crystal	space group	functional	heat of formation [eV/atom]
YInSe₃	P2₁/m	r2SCAN meta-GGA	-1.42
NaK₃Br₄	Cmmm	r2SCAN meta-GGA	-2.02